Computed values

r2SCAN predicts that the (110) surface of Sc4HfCu5 in P4/mmm (9.0 Å film) has a mean distance to the nearest neighbour of 2.636 Å, a distance between the film's outermost nuclei of 7.045 Å and a shortest distance between two atoms of 2.603 Å. HSE06 predicts that V5W4Cr(1 1 0) surface in P4/mmm (8.5 Å slab) has a work function of 4.94 eV. PBEsol gives TaMn5Al4(1 1 0) surface in P4/mmm (8.4 Å slab) a mean distance to the nearest neighbour of 2.532 Å, a distance between the film's outermost nuclei of 6.928 Å and a shortest distance between two atoms of 2.501 Å. GW (G0W0@r2SCAN) gives α-cristobalite SiO2(0 0 1) surface (5.3 Å slab) a theoretical band gap of 7.74 eV. When bulk SiO2 (phase not stated) is measured, the band gap is 9.0 eV (indirect). PET-OMat-S (machine-learned potential) predicts that Y4PdNi(0 0 1) surface in C2/c (10.2 Å slab) has a surface energy of 0.88 J/m². HSE06 predicts that ZrPbO4 in I4_1md has a theoretical band gap of 2.41 eV. r2SCAN predicts that the (100) surface of Nb3Ru4Cu in I4/mmm (11.0 Å film) has a surface energy of 2.49 J/m². AM05 gives Mn on a lattice site (12-fold site) in A15 W (substituted fraction x = 1/32) a density of states within about 0.4 eV of the Fermi level of 0.487 states/eV per atom, a spin polarisation near the Fermi level of 5.25 %, a net spin moment of the cell of 0.957 μB and a largest spin moment on one atom of 1.093 μB. HISS predicts that a thin film exposing the (100) face of Ru2Co3 (~11 Å thick ({211} of the parent cubic lattice), outermost Ru replaced by Ag) (remark: doubtful) has a work function of 4.23 eV. MACE-MPA-0 (machine-learned potential) predicts that NiAl5 in P-3m1 has an elastic constant C44 of 34.79 GPa, a Poisson's ratio (Hill average) of 0.342, a longitudinal speed of sound in a polycrystal of 6.155 km/s, a transverse speed of sound in a polycrystal of 3.018 km/s and an elastic Debye temperature of 407.7 K. r2SCAN predicts that Br incorporated on the Se sublattice in RuAsSe in P2_1/c (substituted fraction x = 1/12) has a lattice constant a of 6.130 Å, a lattice constant b of 6.090 Å, a lattice constant c of 6.183 Å, a mean distance from the doped site to its 4 nearest neighbours of 2.567 Å and a change in volume per atom of 0.813 %. r2SCAN gives Ge incorporated on the Sb sublattice (site 2 of 2) in InAl4P3Sb2 in Cm (substituted fraction x = 1/6) a theoretical widest gap near the Fermi level of 0.913 eV and a theoretical gap between filled and empty levels of 0.000 eV.